{"compound": "intermetallic Sc9GaAl2", "space_group": "#123", "method": "r2SCAN", "Al 3p orbital occupancy per atom": 2.8, "DOS-weighted average of E − EF over occupied Al 3p states [eV]": -1.85}
{"compound": "potassium sodium fluoride (KNa3F4)", "space_group": "#65", "method": "r²SCAN shifted to the HSE06 gap", "static refractive index n(0)": 1.36, "ion-clamped dielectric constant": 1.84, "589 nm refractive index": 1.36, "long-wavelength birefringence": 0.001, "birefringence at 589 nm": 0.001, "constringence": 99}
{"compound": "intermetallic Y3Pt7Cu2", "space_group": "#166", "method": "r2SCAN", "EFG Vzz (Cu) [×10²¹ V/m²]": -4.32, "asymmetry parameter η of the Cu EFG tensor": 0.00, "unsigned quadrupole coupling constant (QCC) of Cu [MHz]": 23.0, "position of the highest-frequency peak in the copper NQR spectrum [MHz]": 11.5}
{"compound": "intermetallic Zr6Fe2Ir", "space_group": "#71", "method": "r2SCAN", "average Bader charge of Zr [e]": 1.05, "average Bader charge of Fe [e]": -1.73, "average Bader charge of Ir [e]": -2.81}